wurtzite zinc(II) oxide in P6_3mc, palladium incorporated on the zinc sublattice, charge 0, spin 1, about Cs symmetry, nucleus: Pd with 4 O at 2.12 to 2.14 Å, part of the defect and with the most spin; DD-PBE0 on HSE06 geometries; net spin within the atom's Voronoi cell: 1.396 electrons
C in Fd-3m, Ru on C's site, charge +1, spin 1/2, about D2d symmetry, nucleus: C with 4 C at 1.54 to 1.56 Å, 2.96 Å from the atom with the most spin, mean of 8 alike; r²SCAN on HSE06 geometries (remark: not a gapped ground state in this method); net spin within the atom's Voronoi cell: 0.001 electrons
cubic yttria in Ia-3, zinc incorporated on the yttrium sublattice, charge 0, spin 1/2, on the Y site with 6 O at a mean 2.28 Å, about C1 symmetry, nucleus: Y with 6 O at 2.25 to 2.29 Å, 2.26 Å from the atom with the most spin; r²SCAN on HSE06 geometries (remark: a lower, rearranged state exists); net spin within the atom's Voronoi cell: -0.013 electrons
monoclinic zirconium dioxide, lanthanum incorporated on the zirconium sublattice next to scandium incorporated on the zirconium sublattice, charge -1, spin 1/2, about C1 symmetry, nucleus: La with 7 O at 2.25 to 2.48 Å, part of the defect, 2.37 Å from the atom with the most spin; r²SCAN on HSE06 geometries (remark: this charge is never the stable one); net spin within the atom's Voronoi cell: 0.024 electrons
hexagonal lanthana in P-3m1, silicon incorporated on the lanthanum sublattice next to yttrium incorporated on the lanthanum sublattice, charge 0, spin 1/2, about Cs symmetry, nucleus: La with 7 O at 2.37 to 2.75 Å, 7.0 Å from the atom with the most spin; DFT-HSE06 (remark: this charge is never the stable one); net spin within the atom's Voronoi cell: 0.003 electrons; Nd↑ − Nd↓ in the atom's PAW sphere: 0.002 electrons; atomic f spin population ρf (PAW sphere): 0.001 electrons
zinc-blende indium(III) phosphide in F-43m, tin incorporated on the indium sublattice next to a phosphorus vacancy defect, charge +1, spin 1/2, about Cs symmetry, nucleus: P with 3 In at 2.57 Å and 1 Sn at 2.61 Å, 4.83 Å from the atom with the most spin; PBEsol on HSE06 geometries (remark: this charge is never the stable one); net spin within the atom's Voronoi cell: 0.031 electrons
monoclinic hafnia, iridium incorporated on the hafnium sublattice, charge -2, spin 1/2, about C1 symmetry, nucleus: Hf with 7 O at 2.04 to 2.30 Å, 3.59 Å from the atom with the most spin; DD-PBE0 on HSE06 geometries (remark: this charge is never the stable one); net spin within the atom's Voronoi cell: 0.007 electrons
zinc-blende SiGe in F-43m, phosphorus incorporated on the germanium sublattice next to oxygen in an interstitial position, an ordered alloy, charge 0, spin 1/2, about Cs symmetry, nucleus: Si with 1 P at 2.32 Å and 3 Ge at 2.37 to 2.41 Å, 2.32 Å from the atom with the most spin, mean of 2 alike; DD-PBE0 on HSE06 geometries (remark: this charge is never the stable one; probably depends on the cell's size; sensitive to the k-mesh); net spin within the atom's Voronoi cell: 0.063 electrons
hafnon (hafnium orthosilicate), lanthanum incorporated on the hafnium sublattice, charge +1, spin 1, about C1 symmetry, nucleus: Si with 4 O at 1.60 to 1.65 Å, 1.65 Å from the atom with the most spin, mean of 2 alike; r²SCAN on HSE06 geometries (remark: the defect's images may have set the spin's place); net spin within the atom's Voronoi cell: -0.009 electrons
4H-silicon carbide, gold in an interstitial position, 4H polytype, charge +2, spin 1/2, about Cs symmetry, nucleus: Si with 4 C at 1.84 to 1.90 Å, 1 Au at 2.31 Å and 5 Si at 2.40 to 2.49 Å, part of the defect, 3.72 Å from the atom with the most spin; DFT-HSE06; net spin within the atom's Voronoi cell: 0.021 electrons; spin-up minus spin-down s occupation in the atom's PAW sphere: 0.002 electrons; site-projected net spin of p character (PAW sphere): 0.003 electrons; Nd↑ − Nd↓ in the atom's PAW sphere: 0.002 electrons
zinc-blende gallium(III) arsenide, magnesium incorporated on the gallium sublattice next to an arsenic vacancy defect, charge +1, spin 1/2, about C3v symmetry, nucleus: As with 4 Ga at 2.44 to 2.47 Å, 6.01 Å from the atom with the most spin, mean of 3 alike; DFT-HSE06 (remark: this charge is never the stable one; not fully relaxed); net spin within the atom's Voronoi cell: 0.007 electrons; site-projected net spin of p character (PAW sphere): 0.004 electrons
3C-gallium(III) phosphide, lithium incorporated on the gallium sublattice, charge -1, spin 1/2, about C3v symmetry, nucleus: P with 3 Ga at 2.31 to 2.33 Å and 1 Li at 2.33 Å, 3.94 Å from the atom with the most spin, mean of 3 alike; DFT-HSE06; net spin within the atom's Voronoi cell: 0.033 electrons; spin-up minus spin-down s occupation in the atom's PAW sphere: 0.002 electrons; site-projected net spin of p character (PAW sphere): 0.020 electrons
wurtzite GaN in P63mc, In on Ga's site next to Mn on Ga's site, charge 0, spin 2, about Cs symmetry, nucleus: Mn with 4 N at 1.92 to 2.03 Å, part of the defect and with the most spin; DD-PBE0 on HSE06 geometries; net spin within the atom's Voronoi cell: 3.739 electrons
diamond-cubic germanium in Fd-3m, mercury at a substitutional site, at the measured lattice, charge -1, spin 1/2, about Cs symmetry, nucleus: Ge with 4 Ge at 2.43 to 2.46 Å, 6.26 Å from the atom with the most spin; DFT-HSE06 (remark: probably depends on the cell's size; sensitive to the k-mesh); net spin within the atom's Voronoi cell: 0.016 electrons; spin-up minus spin-down s occupation in the atom's PAW sphere: 0.001 electrons; site-projected net spin of p character (PAW sphere): 0.010 electrons
β-Ga2O3 in C2/m, Ti on Ga's site next to interstitial H, charge +1, spin 1/2, on the Ga site with 6 O at a mean 2.00 Å, about C1 symmetry, nucleus: Ga with 4 O at 1.83 to 1.86 Å, 3.33 Å from the atom with the most spin; PBEsol on HSE06 geometries; net spin within the atom's Voronoi cell: 0.002 electrons
diamond cubic silicon in Fd-3m, titanium in an interstitial position, charge 0, spin 1, about C3v symmetry, nucleus: Si with 4 Si at 2.35 to 2.36 Å, 4.52 Å from the atom with the most spin, mean of 3 alike; DD-PBE0 on HSE06 geometries (remark: the ground state is unsure); net spin within the atom's Voronoi cell: 0.006 electrons
cassiterite (stannic oxide), technetium incorporated on the tin sublattice, charge 0, spin 3/2, about D2h symmetry, nucleus: Sn with 6 O at 2.06 to 2.07 Å, 3.71 Å from the atom with the most spin, mean of 4 alike, the lower in isotropic coupling's size of 2 such; PBEsol on HSE06 geometries; net spin within the atom's Voronoi cell: 0.005 electrons
MgO in Fm-3m, Tc on Mg's site, charge +3, spin 1, about D4h symmetry, nucleus: Tc with 6 O at 1.93 to 2.01 Å, part of the defect and with the most spin; DD-PBE0 on HSE06 geometries; net spin within the atom's Voronoi cell: 1.579 electrons
bixbyite In2O3 in Ia-3, Mo on In's site, charge +1, spin 1, on the In site with 6 O at a mean 2.19 Å, about C2 symmetry, nucleus: Mo with 6 O at 2.01 to 2.16 Å, part of the defect and with the most spin; DFT-HSE06; net spin within the atom's Voronoi cell: 1.623 electrons; spin-up minus spin-down s occupation in the atom's PAW sphere: 0.007 electrons; Nd↑ − Nd↓ in the atom's PAW sphere: 1.479 electrons; atomic f spin population ρf (PAW sphere): 0.001 electrons
HZO in Pc, tungsten incorporated on the hafnium sublattice next to a zirconium vacancy defect, polar orthorhombic phase, Hf and Zr in alternate (001) planes, charge -1, spin 1/2, about C1 symmetry, nucleus: Hf with 7 O at 2.01 to 2.29 Å, 2.12 Å from the atom with the most spin; r²SCAN on HSE06 geometries (remark: this charge is never the stable one); net spin within the atom's Voronoi cell: -0.010 electrons
α-quartz silicon dioxide in P3_221, zirconium incorporated on the silicon sublattice next to fluorine in an interstitial position, charge 0, spin 1/2, about C1 symmetry, nucleus: Si with 4 O at 1.61 Å, 3.32 Å from the atom with the most spin; r²SCAN on HSE06 geometries; net spin within the atom's Voronoi cell: -0.001 electrons